Simulation summary

compound	symmetry	functional	result	measured
CsRb₂CdBr₅	I4/mcm	r2SCAN+rVV10	electron effective mass in the ab plane 0.51 mₑ; m_e* along c 0.44 mₑ	-
BaLaScO₄	I4mm	r2SCAN	electron effective mass in the ab plane 0.60 mₑ; m_e* along c 0.93 mₑ	-
BaCoOS	Cmcm	r2SCAN	electron effective mass along a 1.4 mₑ; effective mass of electrons along the crystallographic b axis 1.8 mₑ; m_e* along c 13 mₑ	-
PbAl₂Si₂O₈	C2/c	r2SCAN	effective mass of electrons in the [101] direction 0.68 mₑ; effective mass of electrons along the crystallographic b axis 1.4 mₑ; conduction-band effective mass at 24° from the c axis 1.9 mₑ	-
Ca₃Cd₃CoO₈	R-3m	r2SCAN+U	electron effective mass in the ab plane 1.5 mₑ; m_e* along c 1.8 mₑ	-
Cs₃Ga₃V₄O₁₆	P-1	r2SCAN	electron effective mass at 7° from the b axis 2.1 mₑ; effective electron mass at 4° to the a direction 10 mₑ; conduction-band effective mass at 4° from the normal to the (001) plane 41 mₑ	-
EuThSi₂O₇	C2	r2SCAN	conduction-band effective mass at 16° from the c axis 0.51 mₑ; effective mass of electrons along the crystallographic b axis 0.62 mₑ; m_e* at 16° from the (100) plane normal 0.64 mₑ	-
ordered Sr₀.₅Ca₀.₅RuO₄	P-3m1	r2SCAN	electron effective mass in the ab plane 4.8 mₑ; m_e* along c 23 mₑ	-
TaVRu2Sb2	Pm	r2SCAN	conduction-band effective mass normal to the (001) plane 0.48 mₑ; effective mass of electrons along the crystallographic b axis 0.59 mₑ; electron effective mass along a 0.61 mₑ	-
beta-lithium aluminium hydride	-	r2SCAN+rVV10	electron effective mass in the ab plane 0.40 mₑ; m_e* along c 2.5 mₑ	-
BeIn₂Po₄	I-4	r2SCAN+rVV10	electron effective mass in the ab plane 0.064 mₑ; m_e* along c 0.11 mₑ	-
quicklime	Cmcm	r2SCAN	electron effective mass along a 0.42 mₑ; effective mass of electrons along the crystallographic b axis 0.69 mₑ; m_e* along c 0.70 mₑ	CaO (phase not stated): electron mass = 0.68 m_e (700 to 800 K, polaron, Hall mobility), electron mass = 0.5 m_e (700 K, Hall mobility)
CsCdPuS3	Cmcm	r2SCAN+rVV10	m_e* along c 1.9 mₑ; electron effective mass along a 5.1 mₑ	-
Gd₆MnSi₂S₁₄	P3	r2SCAN	electron effective mass in the ab plane 2.3 mₑ; m_e* along c 1.2 mₑ	-
Fr₂Rb₃AtO₆	C2/m	r2SCAN	conduction-band effective mass at 3° from the normal to the (001) plane 0.54 mₑ; effective mass of electrons along the crystallographic b axis 0.59 mₑ; effective electron mass at 3° to the a direction 0.68 mₑ	-
Ba₄As₂S	I-42d	r2SCAN+rVV10	electron effective mass in the ab plane 0.70 mₑ; m_e* along c 0.54 mₑ	-
BiCuSF₂	Cmcm	r2SCAN	effective mass of electrons along the crystallographic b axis 0.32 mₑ; electron effective mass along a 0.38 mₑ; m_e* along c 1.1 mₑ	-
GaBrF	P-1	r2SCAN+rVV10	electron effective mass m_e* at 8° to [011] 0.43 mₑ; m_e* at 15° from the (100) plane normal 1.3 mₑ; electron effective mass m_e* at 14° to [01−1] 3.4 mₑ	-
PbTi(BO₃)₂	R-3	r2SCAN	electron effective mass in the ab plane 2.9 mₑ; m_e* along c 12 mₑ	-
vanadium disulfide	R3m	r2SCAN+rVV10	electron effective mass in the ab plane 1.2 mₑ	-
Tl2SrNpSe4	P2/m	r2SCAN+rVV10	effective mass of electrons along the crystallographic b axis 2.4 mₑ; effective electron mass at 2° to the a direction 2.4 mₑ	-
InSbSe3	Cmc21	r2SCAN+rVV10	electron effective mass along a 0.24 mₑ; m_e* along c 0.39 mₑ; effective mass of electrons along the crystallographic b axis 0.46 mₑ	-
MgAs₄	P2₁/c	r2SCAN	electron effective mass m_e* at 26° to [101] 0.22 mₑ; effective mass of electrons along the crystallographic b axis 0.49 mₑ; electron effective mass m_e* at 4° to [10−1] 0.55 mₑ	-
Zn₂FeAl₃O₈	R-3m	r2SCAN+U	electron effective mass in the ab plane 7.7 mₑ	-
AgHg₃Cl₈	P-1	r2SCAN+rVV10	electron effective mass m_e* at 10° to [1−10] 10 mₑ; electron effective mass m_e* at 6° to [110] 17 mₑ	-
Tl₃CuCd₂F₉	C2/m	r2SCAN	effective mass of electrons along the crystallographic b axis 1.3 mₑ; m_e* along c 2.7 mₑ; electron effective mass along a 47 mₑ	-
Ag₂PdGaF₆	P-1	r2SCAN	electron effective mass m_e* at 22° to [11−1] 0.57 mₑ; electron effective mass at 22° from the b axis 0.68 mₑ; conduction-band effective mass at 15° from the c axis 1.4 mₑ	-
CdSnBrCl₃	Cmcm	r2SCAN+rVV10	m_e* along c 0.20 mₑ; electron effective mass along a 3.1 mₑ; effective mass of electrons along the crystallographic b axis 4.3 mₑ	-
LaAsSe₃	Pnma	r2SCAN	effective mass of electrons along the crystallographic b axis 0.18 mₑ; m_e* along c 1.2 mₑ; electron effective mass along a 2.1 mₑ	-
ordered Ba₀.₂₅Sr₀.₂₅Ca₀.₅Se	P2/m	r2SCAN+rVV10	electron effective mass m_e* at 4° to [10−1] 0.40 mₑ; effective electron mass m*_e (⊥ to that direction) 0.46 mₑ	-
Cr₃SBr₄Cl₃	P3m1	r2SCAN+U+rVV10	electron effective mass in the ab plane 1.3 mₑ; m_e* along c 5.3 mₑ	-
Cs₂Ag₂TiTe₄	C222	r2SCAN+rVV10	electron effective mass along a 0.71 mₑ; effective mass of electrons along the crystallographic b axis 0.97 mₑ; m_e* along c 1.1 mₑ	-